Computed values

Nb3V2Ge in Cmmm, orthorhombic by LDA (remark: doubtful: it includes the strain energy of another functional's geometry) → E_form -0.1 eV/atom
NiAs-type SnCu by BEEF-vdW → E_form 0.0 eV/atom